DFT results

compound	space group	theory	net spin moment [Bohr magnetons per atom]
K4ZnO3	Aea2	DFT-r2SCAN	0.00
BaCaF4	R-3m	DFT-r2SCAN	0.00